First-principles data

According to harmonic transition-state theory on r2SCAN+rVV10//rev-vdW-DF2, the reaction Ru(acac)3* → Ru(CH$_{3}$C(O)CHC(CH$_{2}$)O)(acac)2* + H* on Ru(10$\bar{1}$5) precovered with 5.9 Si per nm² (1.69 nm² cell, acac: acetylacetonate) (remark: the same calculation in rev-vdW-DF2 missed its lab check on clean surfaces' barriers; may be too fast, as any rise to the separated fragments isn't counted) has a log₁₀ of the forward rate constant k$_{f}$ (s⁻¹) at 200 °C of 11.8, a log₁₀ of the forward rate constant k$_{f}$ (s⁻¹) at 300 °C of 12.1, a log₁₀ of the forward rate constant k$_{f}$ (s⁻¹) at 400 °C of 12.4 and a log10 of the reactive sticking coefficient at 300 °C of 0.0.
At the harmonic transition-state theory on optB88-vdW//rev-vdW-DF2 level, the reaction Rh(acac)(CO)2* + O* → Rh(CO)2* + CH3C(O)2CHC(CH3)O* on Rh(100) (acac: acetylacetonate) (remark: the same calculation in rev-vdW-DF2 missed its lab check on barriers; only an estimate, as no saddle converged) shows a log₁₀(k$_{1}$/s⁻¹), forward step, per site with θ = 1 for each adsorbed reactant, T = 200 °C of -15.1, a log₁₀(k$_{1}$/s⁻¹), forward step, per site with θ = 1 for each adsorbed reactant, T = 300 °C of -10.1, a log₁₀(k$_{1}$/s⁻¹), forward step, per site with θ = 1 for each adsorbed reactant, T = 400 °C of -6.7 and a 300 °C reverse rate constant per site at unit coverages, log10(k/s⁻¹) of -3.5.